Computed values

Formula & Space group & System & Functional & Remark & Result \\
\hline
V$_2$W & Fd$\bar{3}$m & - & LDA & - & N(E) within ~0.4 eV of E$_F$ 0.705 states/eV per atom \\
B2 NiAl & Pm$\bar{3}$m & indium on the nickel site, site fraction 1/16 & optB86b-vdW & - & N(E) within ~0.4 eV of E$_F$ 0.380 states/eV per atom \\
HfCoNiIn & F-43m & (110) surface, 6.6 Å film & GGA-PBEsol & - & average distance from each atom to its closest neighbor 2.584 Å; geometric slab thickness excluding atomic radii 4.777 Å; separation of the closest pair of atoms 2.507 Å \\
La$_3$Pd$_3$Ge(010) & Imm2 & slab thickness = 4.3 Å & r2SCAN+SOC & doubtful: it includes the strain energy of another functional's geometry & surface energy 1.04 J/m² \\